formula; space group; case; functional; remark; result
a-C:H with 36 at.% H (modeled as C96H54); -; reaction C=C + H2O → C(OH)-CH of one molecule with one C=C bond, at one 1.34 Å bond picked as typical, with the attacked C bonded to 1 H and 2 C, and the double bond's other C to 1 H and 2 C at angles of 119° and 121° to the bond; r2SCAN+rVV10; "barely checked against measurements; the glass is a bond-switching model; probably about 0.2 eV too low, to judge by coupled cluster on molecules"; "transition-state energy relative to the gas-phase molecule and pristine glass 2.57 eV; activation energy relative to the molecule's lowest-energy state next to the bond 2.52 eV"
clean (-111) facet of m-HfO2; -; ligand transfer O* + NbCl5 → O-NbCl4* + Cl*, which hands Cl to a top Hf atom (originally bonded to 6 O), 1.31 nm² cell; r2SCAN+rVV10; not checked against measurements; "E_ads of the reactant prior to reaction (more negative = stronger binding) -3.42 eV; ΔE from the separated reactants to the product -3.68 eV; E_rxn at the lowest-energy site found, separated reactants → product -3.88 eV"
SiO2 on (001)-oriented Si (structure model 2); -; Si dangling bond (backed by three Si, a centre of the Pb family) near the interface, 1.2 Å into the Si from interface 2, total charge 0, reaction: Si-H + H′2 → Si-H′ + HH′; r2SCAN + harmonic transition-state theory; "one path at one site in one model; only H's modes are counted; no tunnelling; the same calculation in HSE06 missed its lab check"; "reverse H/D kinetic isotope effect at 125 °C 3.0; reverse H/D kinetic isotope effect at 400 °C 2.4"
perovskite (SrTiO3)_4 containing 1 substitutional Ba at Sr positions; -; (110) film clamped to the lattice of SrRuO3, space group Pm, pseudocubic axes a ≤ b; r2SCAN+rVV10; "not checked against measurements; functionals give different space groups; for one orientation of the dopants"; "length of lattice vector a 3.923 angstrom; b lattice parameter 3.923 angstrom; lattice parameter c 3.910 angstrom; volume per formula unit 60.17 Å³; average bond angle at the anions bridging octahedra 175.6 degrees; maximum absolute deviation of the lattice angles α, β, γ from 90° 0.4 degrees"
buckled-dimer p(2×2) phase of the clean (100) face of silicon; -; Ge2H6 adsorbed, 1.18 nm² cell, gas at 10 Pa; transition-state theory on r2SCAN+rVV10; -; log10(equilibrium coverage) of the molecularly adsorbed species at 250 °C, as a fraction of sites and with reactions neglected -5.8
HCN(ads) on NiSi2(111) with Si termination; -; -; rev-vdW-DF2; this method missed its lab check on binding energies; "harmonic-oscillator adsorption free energy at 10 Pa, 200 °C 0.40 eV; harmonic-oscillator adsorption free energy at 10 Pa, 300 °C 0.66 eV; harmonic-oscillator adsorption free energy at 10 Pa, 400 °C 0.91 eV"
amorphous In-Zn oxide (In:Zn = 2:1); -; "In atom (neighbours O at 2.12, 2.14, 2.16 and 2.17 Å; nearest metal In at 3.04 Å; 4.9 Å from the defect) with the most spin in its sphere at an O vacancy holding one H (charge 0; as H on metal; the missing O was bonded to 4 In; nearest metals In at 2.0 Å, In at 2.2 Å, In at 2.2 Å, In at 2.7 Å and Zn at 3.6 Å)"; r2SCAN; "a learned potential made the glass; it may ionize in a larger cell; this form is never the stable one in HSE06"; "l = 0 component of the spin population in the atom's PAW augmentation sphere 0.066 electrons; p-orbital spin population in the atom's PAW sphere 0.047 electrons; d component of the site-projected spin magnetisation (PAW sphere) 0.008 electrons"
HfN; Fm-3m; Mn migration by the vacancy mechanism, on N's site, paired with a vacancy of N, rich limits set by the pure elements or spontaneous vacancies, ignoring other compounds; optB86b-vdW on r2SCAN geometries; "the same calculation in r2SCAN missed its lab check; diffusion in real samples may be far faster"; "Q with thermal equilibrium vacancies (Hf-rich limit) 2.36 eV; Q with thermal equilibrium vacancies (N-rich limit) 4.02 eV"
CHCHCHC on the Co/Si-terminated (100) surface of CoSi; -; -; r2SCAN+rVV10//rev-vdW-DF2; "the same calculation in rev-vdW-DF2 missed its lab check; the slab's lower magnetic state isn't used"; reaction energy of formation from gaseous CH4 and gaseous H2 4.73 eV
polar orthorhombic (Pca21) HfO2 with Ga on 12.5% of the cation sites and Ta on 12.5% of the cation sites; -; stress-free, one quasi-random Hf24Ga4Ta4O64 cell; r2SCAN+rVV10; -; "effective coordination number of oxygen 3.2; average length of bonds to O 2.092 angstrom"
β-Si3N4(0001) with 6.0 OH and 6.0 NH per nm²; -; "bis(ethylcyclopentadienyl)ruthenium adsorbed on a full inhibitor layer of (dimethylamino)trimethylsilane (bound by SiMe3(NMe2) + H* → SiC3H9* + C2H7N; 2.0 per nm²), less one molecule per cell,, 1.50 nm² cell"; ωB97M-V//r2SCAN+rVV10; "not checked against measurements; the slab has a lower form"; adsorption energy for molecular (undissociated) adsorption, negative if favorable -1.24 eV
amorphous Al2O3 with 7.2 OH per nm²; -; "reaction O-[C3H9Si]* + MoCl5 → O-MoCl4* + [C3H9Si]Cl at a full inhibitor layer of (dimethylamino)trimethylsilane (bound by SiMe3(NMe2) + H* → SiC3H9* + C2H7N; 2.7 per nm²), less one molecule per cell,, 1.11 nm² cell"; r2SCAN+rVV10; "one patch of a glass that a learned potential made; the slab has a lower form"; "QTAIM charge of the reacting O atom at the transition state -1.30 e; QTAIM charge of the reacting Si atom at the transition state 2.88 e; QTAIM charge of the reacting Mo atom at the transition state 2.21 e; QTAIM charge of the reacting Cl atom at the transition state -0.60 e"
gas-phase reaction InCl2(Me-amd) → InCl(Me-amd) + Cl; -; Me-amd: N,N'-dimethylacetamidinato; a collision-limit estimate on ωB97M(2)//PBE0-D3(BJ); not checked against measurements; "log10 k_∞ (s⁻¹), upper bound, 200 °C -26.7; log10 k_∞ (s⁻¹), upper bound, 300 °C -19.0; log10 k_∞ (s⁻¹), upper bound, 400 °C -13.6"
bare Cu(111) surface versus a methylated amorphous SiO2 surface used to model SiOCH, with 2.8 Si-CH3 and 1.4 OH per nm²; -; "initial uptake of (ethylcyclopentadienyl)(pyrrolyl)ruthenium after the inhibitor (dimethylamino)trimethylsilane (100 Pa; a layer with a one-molecule gap in each cell wherever it stays, which leaves SiOCH with none), precursor at 10 Pa"; transition-state theory on r2SCAN+rVV10 (no better than guessing on published processes); "this method missed its lab check on sticking probabilities; first steps on ideal surfaces, not a film's selectivity; one patch of a glass that a learned potential made; the slab may have a lower form; this approach missed its lab check on selectivity; uptake on Cu(111) may be too high"; "log10 of the Cu(111)/SiOCH uptake rate ratio at 150 °C 13.9; log10 of the Cu(111)/SiOCH uptake rate ratio at 350 °C 6.5"
reaction IrCp(CO)2* → Ir(cyclo[CCHCHCHCH])(CO)2* + H* on Ir(211); -; -; r2SCAN+rVV10//rev-vdW-DF2; "the same calculation in rev-vdW-DF2 missed its lab check; it probably has a faster way to split"; transition-state energy referenced to the vapour-phase reactant -4.82 eV
Si(nPr)Cl3 adsorbed on bare Ru(0001); -; coverage 0.99 per nm², reacted: split into SiC3H7Cl2 (on Ru) and Cl (on Ru), 1 Si-Cl bond opened; r2SCAN+rVV10; "this method missed its lab check; other products may be lower"; energy change on reactive adsorption of the gas-phase molecule (negative if exothermic) -3.35 eV